Simulation summary

PBEsol on HSE06 bands+SOC gives MgZn2O3 (P3m1) (+1% uniaxial strain along [0001]) an isotropically averaged electron mobility μe at 300 K of 210.9 cm²/Vs, a longitudinal electron mobility (parallel to stress, 300 K) of 221.2 cm²/Vs and a mean transverse electron mobility (⊥ to the loading axis, 300 K) of 205.8 cm²/Vs. PET-OMAD-S (machine-learned potential) gives GaBP2 (R3m) an elastic modulus C44 of 58.04 GPa, a polycrystalline Poisson's ratio ν (Hill average) of 0.251, an empirically estimated Vickers hardness of 9.788 GPa, a polycrystalline longitudinal sound velocity of 7.159 km/s, a polycrystalline shear wave velocity of 4.128 km/s and a θD from elastic constants of 546.7 K. DFT (PBEsol) predicts that cubic zinc sulfide (ε_[111] = +0.5%, uniaxial) has a lattice constant a of 5.363 angstrom, a density of 4.195 g/cm3, an average nearest-neighbour interatomic distance of 2.322 angstrom, a shortest Zn–neighbor distance in the first coordination shell of 2.322 angstrom, a d_max from Zn to its first coordination shell of 2.325 angstrom and a mean ε_trans of -0.123 %. In the lab, unstrained ZnS (cubic, F-43m) shows a density of 4.08 g/cm³. In the lab, unstrained ZnS (β, F-43m) shows a = 5.409 Å (300 K). PET-OMAD-S (machine-learned potential) gives TaWMo2 (Fm-3m) a bulk elastic modulus of 253 GPa. DFT (LDA) predicts that B3 beryllium telluride (P = 6 GPa) has a polycrystalline Poisson's ratio ν (Hill average) of 0.269, a polycrystalline longitudinal sound velocity of 5.144 km/s, a polycrystalline shear wave velocity of 2.890 km/s and a θD from elastic constants of 353.8 K. PET-MAD-S 1.6 (machine-learned potential) gives AuPd2In (P-3m1) (with the lattice vectors of AuAg2In) a bulk elastic modulus of 89 GPa. EAM (force field) predicts that B2 MgAg (Pm-3m) (+4.5% biaxial strain in the (001) plane, other dimensions held) has a strain energy of 32.08 meV atom⁻¹ and a direction-averaged in-plane stress σip (positive for tension) of 5.112 GPa. revPBE+D3(BJ) predicts that rutile tin dioxide (P42/mnm) has a harmonic average of the effective mass of holes over crystal directions of 1.503 m_e. DFT (PBEsol) gives ScInYN3 (P3m1) a computed direct gap Eg,dir of 1.974 eV. DFT (PBEsol) gives HgZnP (F-43m) (remark: without LO-TO splitting) an ω_max(Γ) of 128 cm-1. DFT (PBEsol) gives Heusler LiPd2Ge (-3% strain along the [001] axis, no transverse cell relaxation) an average nearest-neighbour interatomic distance of 2.567 angstrom, a shortest Ge–neighbor distance in the first coordination shell of 2.567 angstrom and a d_max from Ge to its first coordination shell of 2.567 angstrom. DFT (LDA) predicts that L12 PtCu3 has a density of electronic states g(E) within roughly 0.2 eV on either side of the Fermi level of 0.464 states/eV per atom and a mean Fermi velocity ⟨vF⟩ of 5.152 10⁵ m/s.